Relaxed structures from a DFT study of these cases:
- the reaction Pd* + en(g) → Pd(en)* (en = ethylenediamine) at a top Pd atom (originally bonded to 4 Cl) on α-PdCl2(110)
- the reaction Pd(en)* + 2 Cl* → Pd vacancy + PdCl2(en)(g) (en = ethylenediamine) at a top Pd atom (originally bonded to 4 Cl) on α-PdCl2(110)
- the reaction Pd* + 2 Cl* → Pd vacancy + PdCl2(g) at a top Pd atom (originally bonded to 4 Cl) on α-PdCl2(110)
- the reaction Pd* + 2 Cl* + en(g) → Pd vacancy + PdCl2(en)(g) (en = ethylenediamine) at a top Pd atom (originally bonded to 4 Cl) on α-PdCl2(110)
- the vacancy left by removing a top Pd atom (originally bonded to 4 Cl) and 2 Cl on α-PdCl2(110)
- the etch reaction PdCl2(s) + en(g) → PdCl2(en)(g) (en = ethylenediamine) of bulk PdCl2 (Pnnm)
- a top Pd atom (originally bonded to 4 Cl) carrying 1 en (en = ethylenediamine) on α-PdCl2(110)

They can include metastable forms and reference structures, such as a clean host or a free molecule. Learned potentials proposed many of the starting structures, and made any amorphous part.

A slab (C2Cl48H8N2Pd24), relaxed in r2SCAN+rVV10 with the first 20 atoms held:
84
Lattice="13.2985 0 0 6.4494 11.6299 0 0 0 30" pbc="T T F"
Cl 9.604 1.729 6
Cl 7.892 4.637 6
Cl 6.179 7.544 6
Cl 17.766 10.452 6
Cl 6.134 1.641 6.928
Cl 4.422 4.548 6.93
Cl 16.008 7.456 6.928
Cl 14.296 10.364 6.93
Pd 11.44 0.853 7.105
Pd 3.921 2.296 7.088
Pd 9.727 3.76 7.105
Pd 15.507 5.203 7.088
Pd 8.015 6.668 7.105
Pd 13.795 8.111 7.088
Pd 6.303 9.575 7.104
Pd 12.083 11.018 7.088
Cl 3.413 0.039 7.16
Cl 1.701 2.946 7.162
Cl 13.287 5.854 7.16
Cl 11.575 8.761 7.162
Cl 9.889 5.817 8.15
Cl 11.593 2.897 8.164
Cl 8.15 8.703 8.193
Cl 6.463 11.628 8.157
Cl 8.555 1.111 9.536
Cl 6.887 4.041 9.47
Cl 16.76 9.85 9.489
Cl 5.063 6.903 9.604
Cl 14.96 6.853 10.294
Cl 5.097 1.03 10.392
Cl 3.395 3.941 10.469
Pd 14.47 4.601 10.54
Cl 13.266 9.755 10.53
Pd 10.425 0.253 10.598
Pd 2.883 1.687 10.581
Pd 8.714 3.165 10.596
Cl 12.247 5.238 10.577
Pd 6.963 6.051 10.621
Pd 12.752 7.497 10.57
Pd 5.255 8.957 10.647
Pd 11.048 10.407 10.614
Cl 8.828 11.058 10.711
Cl 13.977 2.355 10.8
Cl 10.547 8.162 10.857
Cl 10.54 2.272 11.716
Cl 8.848 5.22 11.657
Cl 18.74 11.027 11.679
Cl 7.032 8.036 11.819
Cl 5.886 3.417 12.866
Cl 15.723 9.223 12.903
Cl 7.505 0.461 12.987
Cl 3.884 6.182 13.136
Cl 13.795 6.246 13.582
Cl 4.181 0.219 13.897
Cl 2.682 3.109 13.915
Pd 2 0.922 14.116
Pd 7.632 2.499 14.063
Cl 11.005 4.58 14.141
Pd 5.795 5.342 14.143
Pd 11.645 6.763 14.111
Pd 15.793 11.214 14.067
Pd 17.395 8.247 14.15
Cl 12.251 9.014 14.247
Pd 10.038 9.646 14.267
Cl 7.823 10.339 14.354
Cl 13.168 1.756 14.479
Cl 9.483 7.451 14.674
Cl 7.657 4.507 15.22
Cl 17.602 10.303 15.198
Cl 9.361 1.554 15.297
Pd 14.268 3.61 15.359
H 15.042 5.945 15.424
Cl 5.687 7.224 15.497
H 11.926 4.164 16.064
N 15.228 5.235 16.147
H 2.937 5.128 16.239
H 12.741 6.197 16.473
N 12.774 4.126 16.654
C 13.077 5.466 17.216
H 12.657 3.419 17.374
C 14.57 5.589 17.426
H 14.84 6.602 17.738
H 12.526 5.641 18.142
H 14.917 4.887 18.187

A slab (C2Cl48H8N2Pd24), relaxed in r2SCAN+rVV10 with the first 20 atoms held:
84
Lattice="13.2985 0 0 6.4494 11.6299 0 0 0 30" pbc="T T F"
Cl 9.604 1.729 6
Cl 7.892 4.637 6
Cl 6.179 7.544 6
Cl 17.766 10.452 6
Cl 6.134 1.641 6.928
Cl 4.422 4.548 6.93
Cl 16.008 7.456 6.928
Cl 14.296 10.364 6.93
Pd 11.44 0.853 7.105
Pd 3.921 2.296 7.088
Pd 9.727 3.76 7.105
Pd 15.507 5.203 7.088
Pd 8.015 6.668 7.105
Pd 13.795 8.111 7.088
Pd 6.303 9.575 7.104
Pd 12.083 11.018 7.088
Cl 3.413 0.039 7.16
Cl 1.701 2.946 7.162
Cl 13.287 5.854 7.16
Cl 11.575 8.761 7.162
Cl 0.019 0 8.148
Cl 9.892 5.815 8.149
Cl 11.593 2.9 8.166
Cl 8.159 8.71 8.177
Cl 8.521 1.091 9.518
Cl 6.855 4.029 9.46
Cl 16.735 9.84 9.457
Cl 5.075 6.894 9.556
Cl 5.107 1.038 10.443
Cl 3.404 3.944 10.433
Cl 14.983 6.863 10.43
Cl 13.268 9.762 10.445
Pd 10.404 0.241 10.562
Pd 2.891 1.694 10.587
Pd 8.69 3.148 10.564
Pd 14.489 4.606 10.589
Pd 6.964 6.048 10.589
Pd 12.767 7.506 10.586
Pd 5.254 8.956 10.588
Pd 11.052 10.414 10.583
Cl 13.978 2.355 10.727
Cl 12.272 5.251 10.724
Cl 10.546 8.16 10.725
Cl 8.835 11.065 10.723
Cl 8.86 5.203 11.619
Cl 18.734 11.025 11.616
Cl 10.519 2.267 11.678
Cl 7.058 8.061 11.731
Cl 5.86 3.422 12.886
Cl 15.725 9.268 12.878
Cl 7.47 0.473 13.007
Cl 3.954 6.233 13.069
Cl 13.94 6.431 13.949
Cl 4.032 0.396 13.985
Pd 1.816 1.077 14.035
Cl 2.497 3.242 13.957
Pd 11.709 6.872 14.03
Cl 12.185 9.14 13.989
Pd 7.627 2.522 14.057
Pd 5.847 5.393 14.089
Pd 17.438 8.298 14.086
Pd 9.964 9.775 14.076
Pd 15.79 11.247 14.054
Cl 12.893 1.702 14.226
Cl 11.177 4.624 14.21
Cl 9.466 7.517 14.254
Cl 7.747 10.428 14.251
Cl 7.716 4.551 15.171
Cl 17.61 10.342 15.165
Cl 9.365 1.589 15.287
Cl 5.815 7.33 15.363
Pd 12.839 3.644 15.481
H 1.724 2.507 16.11
H 13.395 5.976 16.051
N 14.326 2.952 16.717
H 15.52 4.648 16.662
N 12.939 5.303 16.685
H 12.025 5.677 16.925
H 13.966 2.26 17.368
C 14.911 4.127 17.404
C 13.774 5.008 17.869
H 2.256 3.826 18.235
H 14.148 5.927 18.329
H 13.155 4.484 18.601

A slab (C2Cl48H8N2Pd24), relaxed in r2SCAN+rVV10 with the first 20 atoms held:
84
Lattice="13.2985 0 0 6.4494 11.6299 0 0 0 30" pbc="T T F"
Cl 9.604 1.729 6
Cl 7.892 4.637 6
Cl 6.179 7.544 6
Cl 17.766 10.452 6
Cl 6.134 1.641 6.928
Cl 4.422 4.548 6.93
Cl 16.008 7.456 6.928
Cl 14.296 10.364 6.93
Pd 11.44 0.853 7.105
Pd 3.921 2.296 7.088
Pd 9.727 3.76 7.105
Pd 15.507 5.203 7.088
Pd 8.015 6.668 7.105
Pd 13.795 8.111 7.088
Pd 6.303 9.575 7.104
Pd 12.083 11.018 7.088
Cl 3.413 0.039 7.16
Cl 1.701 2.946 7.162
Cl 13.287 5.854 7.16
Cl 11.575 8.761 7.162
Cl 11.604 2.907 8.151
Cl 9.881 5.808 8.164
Cl 8.177 8.72 8.154
Cl 6.456 11.623 8.165
Cl 8.571 1.117 9.48
Cl 6.818 3.992 9.518
Cl 5.124 6.919 9.471
Cl 16.685 9.82 9.518
Cl 5.119 1.036 10.449
Cl 14.992 6.86 10.444
Cl 13.276 9.766 10.448
Cl 3.411 3.948 10.451
Pd 10.411 0.243 10.578
Pd 2.902 1.695 10.582
Pd 8.699 3.15 10.578
Pd 14.491 4.602 10.573
Pd 6.972 6.049 10.566
Pd 12.775 7.508 10.579
Pd 5.26 8.957 10.566
Pd 11.059 10.413 10.584
Cl 13.989 2.351 10.721
Cl 12.277 5.255 10.715
Cl 10.558 8.157 10.714
Cl 8.843 11.071 10.715
Cl 10.575 2.297 11.635
Cl 7.128 8.099 11.634
Cl 8.802 5.185 11.679
Cl 18.689 10.976 11.681
Cl 7.583 0.532 12.927
Cl 4.103 6.316 12.939
Cl 5.783 3.376 13.013
Cl 15.646 9.211 13.014
Cl 13.986 6.258 13.946
Cl 4.124 0.458 14.003
Pd 1.864 1.098 14.019
Cl 2.398 3.352 13.971
Pd 11.753 6.883 14.007
Cl 12.292 9.167 13.997
Pd 7.654 2.535 14.072
Pd 5.901 5.418 14.08
Pd 17.488 8.323 14.082
Pd 10.068 9.825 14.059
Pd 15.817 11.254 14.073
Cl 12.944 1.554 14.194
Cl 11.063 4.721 14.187
Cl 9.553 7.578 14.209
Cl 7.853 10.466 14.211
Cl 9.501 1.663 15.178
Cl 6.016 7.442 15.201
Cl 7.637 4.499 15.302
Cl 17.526 10.286 15.306
Pd 14.193 4.438 15.352
H 14.193 2.031 16.169
H 11.977 5.151 16.159
N 14.225 2.899 16.715
N 12.861 5.265 16.678
H 13.009 6.261 16.824
H 12.17 2.714 16.931
H 1.781 2.913 17.266
C 13.011 3.031 17.553
C 12.865 4.487 17.934
H 13.058 2.385 18.433
H 11.951 4.657 18.509
H 13.718 4.813 18.535

A molecule (C2Cl2H8N2Pd), relaxed in r2SCAN+rVV10:
15
C2Cl2H8N2Pd
Pd -0.04 1.192 1.099
Cl -1.776 2.178 2.168
Cl 1.624 2.397 2.053
N -1.386 -0.013 0.093
C -0.626 -1.127 -0.515
C 0.682 -0.581 -1.06
N 1.382 0.142 0.025
H -1.851 0.562 -0.603
H -2.1 -0.323 0.746
H -0.426 -1.853 0.275
H -1.19 -1.631 -1.304
H 1.29 -1.387 -1.479
H 0.483 0.14 -1.854
H 2.084 0.793 -0.313
H 1.849 -0.489 0.67

A molecule (C2Cl2H8N2Pd, net moment 2 μB), relaxed in r2SCAN+rVV10:
15
C2Cl2H8N2Pd
Pd -0.045 1.41 1.249
Cl -0.652 0.016 3.039
Cl 0.555 3.046 -0.324
N -1.371 0.415 -0.182
C -0.718 -0.854 -0.539
C 0.764 -0.613 -0.759
N 1.361 -0.081 0.475
H -1.43 1.063 -0.963
H -2.287 0.273 0.225
H -0.867 -1.537 0.299
H -1.159 -1.301 -1.435
H 1.247 -1.541 -1.078
H 0.91 0.14 -1.536
H 2.268 0.338 0.312
H 1.422 -0.774 1.215
